First-principles data

At the PBE+D3(BJ)+SOC level, orthorhombic B3N2P (space group #38) shows a mean electron effective mass of 0.24 m_e. According to r²SCAN, monoclinic La2Si2O7 (space group #11) has a mean electron effective mass of 0.89 m_e. At the r2SCAN+D3(BJ) level, trigonal HfSnS4 (space group #156) shows a mean electron effective mass of 0.57 m_e. At the PBE+D3(BJ) level, tetragonal KYBiTaO6 (space group #99) shows a mean electron effective mass of 0.45 m_e. At the GGA-PBE level, orthorhombic BaCl2 (space group #62) (on the lattice of BaBr2) shows a mean electron effective mass of 0.39 m_e. According to AM05, hexagonal SnSiO4 (space group #186) has a mean electron effective mass of 0.53 m_e. According to GFN1-xTB (tight binding), tetragonal GeSi7 (space group #121) (on the lattice of SnSi7) has a mean electron effective mass of 0.38 m_e. According to revPBE+D3(BJ), rhombohedral GaP (space group #166) (+1% biaxial strain in the (11-20) plane) (remark: doubtful) has a mean electron effective mass of 0.27 m_e. Experimentally, GaP (F-43m) has an electron mass of 0.25 m_e (n-type, cyclotron mass, B along [100], pulsed-field cyclotron resonance). According to r²SCAN, trigonal Zn6Te5O (space group #157) has a mean electron effective mass of 0.11 m_e. According to GGA-PBEsol, AlYO3 (space group P3m1) has a mean electron effective mass of 0.39 m_e. At the r²SCAN level, brannerite-type ZnV2O6 (-3.6% uniaxial strain along [010]) (remark: doubtful) shows a mean electron effective mass of 2.04 m_e. According to GLLB-SC, Ba2ZrTiO6 (space group P4/mmm) has a mean electron effective mass of 0.83 m_e.